{"formula": "B5PAs2Sb2", "sg": "Imm2", "xc": "GGA-PBEsol", "remark": "doubtful", "mean electronic relative permittivity": 10.78, "mean lattice thermal conductivity at 300 K [W/(m K)]": 153.1, "mean lattice thermal conductivity at 300 K with a single isotope of each element [W/(m K)]": 179.8, "long-wavelength refractive index (mean over directions)": 3.283}
{"formula": "B3N2As", "sg": "P3m1, #156", "xc": "GGA-PBEsol", "resistivity times mean free path, ρλ (along c) [10⁻¹⁶ Ω m²]": 25.94}
{"formula": "CaYZn2Ge2", "sg": "P-3m1, #164", "case": "keeping the CaYCu2Ge2 lattice", "xc": "PET-OMat-S (machine-learned potential)", "remark": "without LO-TO splitting", "top optical phonon [cm-1]": 252}
{"formula": "HfTaSi", "sg": "P4/nmm", "xc": "TM", "density of states within about 0.2 eV of the Fermi level [states/eV per atom]": 0.403}
{"formula": "wurtzite MgTe", "sg": "P63mc", "case": "-3% uniaxial strain along [11-20], other dimensions held", "xc": "DFT-LDA", "lowest optical phonon at the zone centre (negative if imaginary) [cm⁻¹]": 31.78, "mean electronic relative permittivity": 5.639, "long-wavelength refractive index (mean over directions)": 2.375}
{"formula": "In2Te", "sg": "Cmcm", "case": "+2% biaxial strain in the (100) plane, other dimensions held", "xc": "GGA-PBEsol", "computed band gap [eV]": 0.0}
{"formula": "AgAcPH", "sg": "P4/nmm", "case": "+3.6% shear strain between [100] and [001]", "xc": "r2SCAN meta-GGA", "energy relative to the unstrained cell [meV/atom]": 4.219, "shear stress [GPa]": 1.966}
{"formula": "Li2TiO3", "sg": "Cmmm, #65", "xc": "r2SCAN meta-GGA", "highest zone-centre vibration of the computed cell [cm⁻¹]": 707.7}
{"formula": "Cs2SICl3Br2", "sg": "Fmm2, #42", "xc": "r²SCAN+SOC", "computed smallest direct gap [eV]": 1.713}
{"formula": "ordered In0.4Ga0.2Al0.4N", "sg": "I-4m2, #119", "xc": "SevenNet-l3i5 (machine-learned potential)", "volume [Å³/atom]": 13}
{"formula": "ordered BaAl1.5Ga0.5Te4", "sg": "P-42m, #111", "xc": "GGA-PBEsol", "hole mass (harmonic mean over directions) [m_e]": 0.297, "highest zone-centre vibration of the computed cell [cm⁻¹]": 350.9, "energy of mixing from BaAl2Te4 and BaGa2Te4 in the P4/nbm structure [meV/atom]": 0.177, "shear modulus (Hill average) [GPa]": 14.45, "Young's modulus (Hill average) [GPa]": 36.34, "Poisson's ratio (Hill average)": 0.258}
{"formula": "Ta2WB6", "sg": "R-3m, #166", "xc": "GGA-PBEsol", "elastic constant C33 [GPa]": 415.8, "elastic constant C44 [GPa]": 201.1, "Poisson's ratio (Hill average)": 0.258, "longitudinal speed of sound in a polycrystal [km/s]": 6.699, "transverse speed of sound in a polycrystal [km/s]": 3.827, "elastic Debye temperature [K]": 610.5}
{"formula": "MgAl2Se4", "sg": "P-42m, #111", "xc": "GGA-PBEsol", "mean electron mass [m_e]": 0.21}
{"formula": "RuTi2", "sg": "I4/mmm", "xc": "r2SCAN meta-GGA", "density [g/cm³]": 7.161, "mean distance to the nearest neighbour [Å]": 2.646, "lattice constant a [Å]": 3.076, "lattice constant c [Å]": 9.643, "mean distance from the Ti site to its 14 nearest neighbours [Å]": 2.895}
{"formula": "Ca3Cu2", "sg": "Immm, #71", "xc": "PET-OMAD-S (machine-learned potential)", "remark": "without LO-TO splitting", "top optical phonon [cm-1]": 190}
{"formula": "SnHgS2", "sg": "R-3m", "xc": "r2SCAN meta-GGA", "lattice constant a [Å]": 3.659, "lattice constant c [Å]": 27.40, "density [g/cm³]": 6.013, "mean distance to the nearest neighbour [Å]": 2.846}